Relaxed structures from a DFT study of interstitial Na at the Lomer edge dislocation in C (Fd-3m)

They can include metastable forms and reference structures, such as a clean host or a free molecule. Learned potentials proposed many of the starting structures, and made any amorphous part.

The defect in the dipole's cell (C560Na, charge -3), relaxed in r2SCAN:
561
Lattice="12.608 -12.6352 -1.2587 12.6073 12.6352 1.2585 0 0 10.0687" pbc="T T T"
C 12.635 -11.257 0.002
C 13.994 -10.376 0.001
C 11.503 -10.307 0.01
C 12.913 -7.659 0.001
C 15.438 -7.699 0.003
C 7.975 -7.57 0.001
C 10.44 -7.624 0.002
C 11.684 -6.753 0.001
C 14.18 -6.773 0.002
C 16.728 -6.804 0.005
C 9.221 -6.74 0.001
C 5.482 -4.234 0
C 7.958 -4.232 0
C 10.387 -4.132 0
C 12.843 -4.072 0.002
C 15.37 -4.049 0.007
C 17.952 -4.036 0.033
C 20.605 -3.939 -0.021
C 6.721 -3.434 0
C 4.314 -3.306 0
C 9.127 -3.304 0
C 11.54 -3.19 0
C 14.03 -3.154 0.002
C 16.583 -3.115 0.011
C 19.184 -3.036 -0.007
C 22.018 -3.046 -0.017
C 5.925 -0.847 0
C 7.521 -0.845 0
C 1.011 -0.461 0.001
C 3.508 -0.544 0
C 9.941 -0.541 0
C 12.447 -0.47 0
C 14.972 -0.429 0
C 23.714 -0.392 0.007
C 17.574 -0.34 -0.001
C 21.168 -0.267 -0.024
C 19.254 -2.09 1.24
C 20.935 -1.159 1.233
C 12.491 -12.146 1.258
C 14.075 -9.482 1.258
C 11.587 -9.419 1.258
C 12.877 -8.551 1.258
C 15.407 -8.61 1.259
C 10.41 -8.493 1.258
C 6.72 -5.904 1.258
C 9.218 -5.893 1.258
C 11.678 -5.873 1.259
C 14.174 -5.868 1.261
C 16.723 -5.883 1.269
C 19.309 -5.849 1.259
C 5.469 -5.07 1.258
C 7.971 -5.068 1.258
C 10.427 -5.002 1.258
C 12.892 -4.968 1.259
C 15.416 -4.96 1.263
C 17.983 -4.946 1.271
C 6.722 -2.624 1.258
C 4.381 -2.439 1.258
C 9.062 -2.437 1.258
C 11.454 -2.295 1.259
C 13.954 -2.256 1.259
C 16.54 -2.199 1.26
C 22.085 -2.167 1.25
C 5.638 -1.675 1.258
C 7.806 -1.673 1.258
C 3.323 -1.432 1.258
C 10.122 -1.431 1.258
C 12.589 -1.359 1.259
C 15.117 -1.315 1.259
C 23.551 -1.284 1.258
C 17.747 -1.209 1.258
C 5.17 1.19 1.258
C 8.278 1.195 1.258
C 2.547 1.314 1.259
C 10.906 1.316 1.258
C 13.438 1.363 1.258
C 15.918 1.423 1.257
C 22.793 1.474 1.268
C 18.258 1.648 1.251
C 20.439 1.67 1.253
C 6.729 2.077 1.258
C 3.982 2.183 1.258
C 9.469 2.191 1.258
C 12.068 2.26 1.258
C 14.581 2.295 1.258
C 16.992 2.418 1.255
C 21.699 2.448 1.261
C 19.341 2.609 1.255
C 5.419 4.899 1.259
C 8.011 4.914 1.258
C 10.6 4.96 1.257
C 13.141 4.972 1.258
C 15.619 4.996 1.258
C 18.078 5.058 1.259
C 6.71 5.849 1.257
C 9.29 5.872 1.256
C 11.859 5.874 1.257
C 14.367 5.874 1.258
C 16.831 5.887 1.259
C 19.329 5.896 1.259
C 15.659 8.501 1.259
C 10.639 8.625 1.254
C 13.194 8.57 1.259
C 14.505 9.447 1.259
C 12.007 9.502 1.257
C 12.634 -11.257 2.514
C 13.994 -10.376 2.515
C 11.502 -10.307 2.506
C 12.912 -7.659 2.516
C 15.436 -7.702 2.516
C 7.975 -7.57 2.515
C 10.439 -7.624 2.515
C 11.684 -6.754 2.515
C 14.179 -6.775 2.516
C 16.724 -6.807 2.516
C 9.221 -6.74 2.516
C 5.481 -4.233 2.517
C 7.959 -4.232 2.517
C 10.389 -4.131 2.516
C 12.849 -4.071 2.517
C 15.384 -4.045 2.516
C 17.977 -3.997 2.517
C 20.619 -3.951 2.516
C 6.72 -3.433 2.517
C 4.312 -3.306 2.517
C 9.128 -3.304 2.517
C 11.545 -3.189 2.517
C 14.041 -3.152 2.516
C 16.613 -3.102 2.516
C 22.008 -3.066 2.516
C 19.29 -2.994 2.516
C 5.924 -0.847 2.517
C 7.521 -0.845 2.517
C 1 -0.464 2.517
C 3.504 -0.544 2.516
C 9.942 -0.541 2.517
C 12.451 -0.47 2.517
C 14.983 -0.428 2.516
C 23.689 -0.407 2.516
C 17.595 -0.33 2.517
C 21.081 -0.306 2.516
C 5.004 0.314 2.517
C 8.444 0.316 2.516
C 2.406 0.43 2.516
C 11.046 0.43 2.517
C 13.578 0.475 2.517
C 16.097 0.536 2.516
C 22.602 0.579 2.516
C 18.543 0.824 2.516
C 20.155 0.843 2.516
C 6.725 3 2.517
C 4.045 3.086 2.517
C 9.4 3.097 2.517
C 11.983 3.156 2.516
C 14.492 3.188 2.516
C 16.924 3.287 2.516
C 21.754 3.312 2.516
C 19.335 3.419 2.516
C 5.407 3.967 2.517
C 8.033 3.979 2.516
C 10.635 4.045 2.516
C 13.184 4.074 2.516
C 15.657 4.122 2.516
C 18.093 4.218 2.516
C 20.574 4.227 2.516
C 16.83 6.736 2.517
C 9.286 6.803 2.514
C 11.858 6.783 2.516
C 14.367 6.759 2.517
C 15.619 7.63 2.517
C 10.602 7.709 2.514
C 13.147 7.672 2.517
C 7.996 7.755 2.508
C 14.595 10.341 2.517
C 12.089 10.395 2.517
C 13.466 11.284 2.517
C 12.501 -12.144 3.771
C 14.076 -9.482 3.774
C 11.586 -9.42 3.768
C 12.877 -8.553 3.771
C 15.407 -8.61 3.774
C 10.412 -8.489 3.77
C 6.72 -5.904 3.774
C 9.218 -5.894 3.774
C 11.678 -5.873 3.774
C 14.174 -5.869 3.772
C 16.723 -5.883 3.764
C 19.309 -5.85 3.774
C 5.469 -5.07 3.775
C 7.971 -5.068 3.775
C 10.427 -5.002 3.774
C 12.892 -4.968 3.774
C 15.416 -4.96 3.77
C 17.983 -4.946 3.762
C 6.722 -2.624 3.775
C 4.381 -2.439 3.775
C 9.062 -2.437 3.775
C 11.454 -2.296 3.775
C 13.954 -2.256 3.774
C 16.54 -2.199 3.773
C 22.084 -2.168 3.782
C 19.255 -2.09 3.793
C 5.638 -1.675 3.775
C 7.806 -1.673 3.775
C 3.323 -1.432 3.775
C 10.122 -1.431 3.775
C 12.59 -1.359 3.774
C 15.117 -1.316 3.774
C 23.551 -1.284 3.775
C 17.746 -1.209 3.775
C 20.935 -1.16 3.8
C 5.17 1.189 3.775
C 8.277 1.195 3.775
C 2.548 1.314 3.774
C 10.906 1.316 3.775
C 13.438 1.362 3.774
C 15.918 1.423 3.776
C 22.793 1.473 3.765
C 18.258 1.648 3.782
C 20.439 1.67 3.78
C 6.73 2.077 3.775
C 3.981 2.182 3.775
C 9.468 2.191 3.775
C 12.068 2.26 3.775
C 14.582 2.295 3.775
C 16.992 2.418 3.778
C 21.699 2.448 3.772
C 19.341 2.609 3.778
C 5.419 4.898 3.775
C 8.012 4.913 3.775
C 10.6 4.959 3.775
C 13.141 4.972 3.775
C 15.619 4.996 3.775
C 18.078 5.058 3.774
C 6.713 5.848 3.775
C 9.29 5.872 3.775
C 11.859 5.874 3.775
C 14.367 5.874 3.775
C 16.831 5.887 3.774
C 19.329 5.895 3.774
C 15.656 8.501 3.775
C 10.636 8.618 3.775
C 13.189 8.57 3.775
C 14.5 9.447 3.775
C 11.995 9.499 3.775
C 12.642 -11.254 5.03
C 13.997 -10.375 5.032
C 11.51 -10.302 5.024
C 12.911 -7.661 5.032
C 15.437 -7.7 5.03
C 7.977 -7.569 5.032
C 10.44 -7.624 5.032
C 11.684 -6.754 5.032
C 14.179 -6.775 5.031
C 16.727 -6.804 5.028
C 9.222 -6.74 5.033
C 5.482 -4.234 5.033
C 7.958 -4.232 5.033
C 10.387 -4.132 5.033
C 12.843 -4.073 5.031
C 15.37 -4.049 5.026
C 17.952 -4.037 4.999
C 6.721 -3.434 5.033
C 4.315 -3.306 5.033
C 9.127 -3.304 5.033
C 11.54 -3.19 5.033
C 14.03 -3.154 5.031
C 16.584 -3.115 5.022
C 19.184 -3.036 5.04
C 5.925 -0.847 5.033
C 7.521 -0.845 5.033
C 1.011 -0.461 5.032
C 3.508 -0.544 5.033
C 9.941 -0.541 5.033
C 12.448 -0.47 5.033
C 14.972 -0.429 5.034
C 23.714 -0.393 5.026
C 17.574 -0.34 5.034
C 5.006 0.313 5.033
C 8.444 0.316 5.033
C 2.41 0.43 5.032
C 11.045 0.429 5.033
C 13.576 0.473 5.032
C 16.094 0.531 5.032
C 22.638 0.613 5
C 18.548 0.808 5.047
C 20.18 0.845 5.045
C 6.726 3 5.034
C 4.045 3.086 5.033
C 9.4 3.097 5.034
C 11.983 3.155 5.033
C 14.492 3.188 5.034
C 16.922 3.291 5.034
C 21.76 3.319 5.028
C 19.336 3.426 5.032
C 5.407 3.966 5.033
C 8.033 3.979 5.034
C 10.635 4.045 5.034
C 13.184 4.074 5.034
C 15.656 4.124 5.033
C 18.092 4.222 5.033
C 20.576 4.231 5.031
C 16.83 6.736 5.033
C 9.286 6.803 5.037
C 11.858 6.783 5.034
C 14.367 6.759 5.033
C 15.619 7.63 5.033
C 10.602 7.708 5.036
C 13.147 7.672 5.033
C 7.996 7.755 5.042
C 14.595 10.341 5.033
C 12.089 10.395 5.033
C 13.466 11.284 5.033
C 20.605 -3.939 5.054
C 22.018 -3.046 5.05
C 21.168 -0.267 5.057
C 12.513 -12.144 6.292
C 14.077 -9.481 6.292
C 11.587 -9.42 6.292
C 12.877 -8.553 6.292
C 15.41 -8.607 6.292
C 10.414 -8.488 6.292
C 6.721 -5.904 6.292
C 9.218 -5.894 6.292
C 11.677 -5.874 6.292
C 14.171 -5.869 6.29
C 16.72 -5.886 6.282
C 19.302 -5.853 6.292
C 5.47 -5.07 6.292
C 7.971 -5.068 6.292
C 10.425 -5.002 6.292
C 12.889 -4.969 6.291
C 15.41 -4.961 6.288
C 17.972 -4.96 6.28
C 6.723 -2.625 6.292
C 4.386 -2.439 6.292
C 9.06 -2.437 6.292
C 11.445 -2.296 6.292
C 13.926 -2.255 6.291
C 18.864 -2.285 6.255
C 16.464 -2.205 6.287
C 22.182 -2.11 6.296
C 5.641 -1.675 6.292
C 7.806 -1.674 6.292
C 3.331 -1.432 6.292
C 10.118 -1.431 6.292
C 12.578 -1.362 6.291
C 15.077 -1.321 6.29
C 17.66 -1.282 6.269
C 23.612 -1.289 6.29
C 21.25 -0.996 6.299
C 5.171 1.189 6.292
C 8.276 1.196 6.292
C 2.551 1.315 6.292
C 10.906 1.315 6.292
C 13.438 1.362 6.292
C 15.918 1.422 6.291
C 22.814 1.494 6.277
C 18.26 1.657 6.294
C 20.456 1.701 6.289
C 6.732 2.077 6.292
C 3.982 2.183 6.292
C 9.468 2.191 6.292
C 12.068 2.259 6.292
C 14.582 2.294 6.292
C 16.99 2.422 6.291
C 21.715 2.467 6.284
C 19.344 2.622 6.291
C 5.419 4.898 6.291
C 8.011 4.914 6.292
C 10.6 4.959 6.293
C 13.141 4.972 6.292
C 15.618 4.997 6.292
C 18.078 5.059 6.291
C 6.71 5.848 6.293
C 9.29 5.872 6.294
C 11.859 5.874 6.293
C 14.367 5.874 6.292
C 16.831 5.888 6.292
C 19.329 5.896 6.291
C 15.659 8.501 6.291
C 10.639 8.625 6.296
C 13.194 8.57 6.291
C 14.506 9.447 6.291
C 12.007 9.502 6.293
C 14.61 10.343 7.55
C 12.134 10.404 7.549
C 13.488 11.285 7.55
C 12.642 -11.254 7.554
C 13.998 -10.374 7.552
C 11.51 -10.302 7.561
C 12.912 -7.66 7.552
C 15.439 -7.697 7.551
C 7.977 -7.569 7.552
C 10.44 -7.624 7.552
C 11.684 -6.754 7.552
C 14.18 -6.773 7.551
C 16.729 -6.802 7.551
C 6.722 -6.739 7.551
C 9.222 -6.74 7.552
C 5.483 -4.234 7.551
C 7.958 -4.232 7.551
C 10.385 -4.133 7.551
C 12.837 -4.073 7.551
C 15.355 -4.051 7.551
C 17.916 -4.067 7.551
C 20.596 -3.935 7.551
C 6.721 -3.434 7.551
C 4.316 -3.306 7.551
C 9.125 -3.304 7.551
C 11.536 -3.19 7.551
C 14.018 -3.155 7.551
C 16.553 -3.121 7.551
C 19.059 -3.076 7.551
C 22.032 -3.027 7.551
Na 19.561 -0.994 7.551
C 5.926 -0.847 7.551
C 7.521 -0.846 7.551
C 1.024 -0.458 7.551
C 3.513 -0.543 7.551
C 9.939 -0.541 7.551
C 12.443 -0.471 7.551
C 14.958 -0.431 7.551
C 23.754 -0.383 7.551
C 17.517 -0.329 7.551
C 21.369 -0.16 7.551
C 5.007 0.313 7.551
C 8.444 0.316 7.551
C 2.415 0.43 7.551
C 11.044 0.429 7.551
C 13.573 0.472 7.551
C 16.086 0.526 7.551
C 22.686 0.643 7.551
C 18.508 0.848 7.551
C 20.275 0.922 7.551
C 6.726 3 7.551
C 4.046 3.087 7.551
C 9.4 3.097 7.551
C 11.983 3.155 7.551
C 14.492 3.187 7.551
C 16.922 3.292 7.551
C 21.763 3.322 7.551
C 19.337 3.43 7.551
C 5.406 3.967 7.551
C 8.032 3.98 7.551
C 10.635 4.045 7.551
C 13.184 4.074 7.551
C 15.656 4.124 7.551
C 18.093 4.223 7.551
C 20.577 4.233 7.551
C 16.83 6.736 7.55
C 9.285 6.805 7.553
C 11.859 6.785 7.551
C 14.368 6.759 7.55
C 15.621 7.63 7.55
C 10.604 7.712 7.553
C 13.149 7.673 7.551
C 7.993 7.761 7.56
C 12.501 -12.144 8.813
C 14.077 -9.48 8.811
C 11.587 -9.419 8.816
C 12.878 -8.552 8.813
C 15.41 -8.606 8.811
C 10.413 -8.489 8.814
C 6.72 -5.904 8.81
C 9.218 -5.894 8.81
C 11.677 -5.873 8.811
C 14.172 -5.869 8.812
C 16.72 -5.885 8.82
C 19.302 -5.853 8.809
C 5.47 -5.07 8.81
C 7.971 -5.068 8.81
C 10.425 -5.002 8.81
C 12.889 -4.969 8.811
C 15.41 -4.961 8.814
C 17.972 -4.96 8.822
C 6.723 -2.625 8.81
C 4.386 -2.439 8.81
C 9.06 -2.437 8.81
C 11.445 -2.296 8.81
C 13.926 -2.255 8.811
C 18.864 -2.285 8.847
C 16.463 -2.204 8.815
C 22.182 -2.109 8.805
C 5.641 -1.675 8.81
C 7.806 -1.674 8.81
C 3.331 -1.432 8.81
C 10.118 -1.431 8.81
C 12.578 -1.362 8.811
C 15.077 -1.321 8.812
C 17.66 -1.282 8.832
C 23.612 -1.288 8.811
C 21.25 -0.996 8.803
C 5.171 1.189 8.81
C 8.277 1.195 8.81
C 2.551 1.316 8.81
C 10.905 1.316 8.809
C 13.438 1.362 8.81
C 15.918 1.422 8.811
C 22.815 1.494 8.824
C 18.26 1.657 8.807
C 20.456 1.702 8.813
C 6.731 2.077 8.809
C 3.983 2.183 8.81
C 9.468 2.191 8.81
C 12.068 2.259 8.81
C 14.582 2.294 8.81
C 16.991 2.422 8.81
C 21.715 2.467 8.818
C 19.344 2.622 8.81
C 5.418 4.899 8.809
C 8.011 4.914 8.809
C 10.6 4.96 8.809
C 13.141 4.972 8.809
C 15.618 4.997 8.81
C 18.078 5.059 8.81
C 6.707 5.848 8.809
C 9.29 5.872 8.809
C 11.859 5.874 8.809
C 14.367 5.875 8.809
C 16.831 5.888 8.81
C 15.661 8.501 8.809
C 10.643 8.631 8.809
C 13.199 8.571 8.809
C 14.511 9.448 8.809
C 12.019 9.507 8.809
C 5.006 0.314 10.068
C 8.444 0.316 10.068
C 2.41 0.43 10.069
C 11.045 0.429 10.068
C 13.576 0.474 10.07
C 16.094 0.531 10.07
C 22.638 0.614 10.101
C 18.548 0.808 10.054
C 20.18 0.845 10.056
C 6.725 3 10.068
C 4.046 3.087 10.069
C 9.4 3.097 10.068
C 11.983 3.156 10.068
C 14.492 3.188 10.068
C 16.922 3.291 10.068
C 21.76 3.319 10.074
C 19.336 3.426 10.069
C 5.406 3.967 10.069
C 8.032 3.98 10.068
C 10.635 4.045 10.068
C 13.184 4.074 10.068
C 15.656 4.124 10.068
C 18.093 4.222 10.069
C 20.576 4.231 10.07
C 16.83 6.736 10.069
C 9.285 6.805 10.066
C 11.859 6.785 10.067
C 14.368 6.759 10.068
C 15.621 7.63 10.068
C 10.604 7.712 10.065
C 13.149 7.673 10.068
C 7.993 7.762 10.059
C 14.61 10.343 10.069
C 12.134 10.404 10.07
C 13.488 11.285 10.069
